Calculations on Sb3Te2Se in P-3m1 with vdW-DF-cx yield a density of 6.43 g/cm³, an energy above competing phases of 4 meV/atom and a states at Fermi level of 0.02 per eV per atom.
With r²SCAN+rVV10, we obtain for tetragonal ordered HgSe$_{0.5}$S$_{0.5}$ in P$\bar{4}$m2 a density of 7.80 g/cm³, an energy above competing phases of 38 meV/atom, a cohesive energy of 2.01 eV/atom and a states at Fermi level of 0.01 per eV per atom.
Calculations on Co4InAs3 in P-6m2 with r²SCAN+rVV10 yield a density of 8.32 g/cm³, an energy above competing phases of 132 meV/atom, a cohesive energy of 4.03 eV/atom and a states at Fermi level of 0.46 per eV per atom.
Calculations on Ba2ZnSb2 in Ibam with r²SCAN yield a density of 5.36 g/cm³, an energy above competing phases of -64 meV/atom and a cohesive energy of 3.21 eV/atom.
With HSE06, we obtain for tetragonal Pb$_4$ZrTi$_3$O$_{12}$ in I4mm a density of 7.54 g/cm³ and an energy above competing phases of 23 meV/atom.
Calculations on trigonal MgZn$_2$P$_2$ in P$\bar{3}$m1 with r²SCAN yield a density of 4.17 g/cm³, an energy above competing phases of -28 meV/atom and a cohesive energy of 2.77 eV/atom.
With r²SCAN, we obtain for trigonal AgSn$_2$Sb$_3$ in P$\bar{3}$m1 a density of 7.28 g/cm³, an energy above competing phases of 103 meV/atom, a cohesive energy of 2.75 eV/atom and a states at Fermi level of 0.55 per eV per atom.
With r²SCAN, we obtain for monoclinic Pr$_3$Pd$_7$As$_4$ in C2/m a density of 9.24 g/cm³, an energy above competing phases of 8 meV/atom and a states at Fermi level of 0.41 per eV per atom.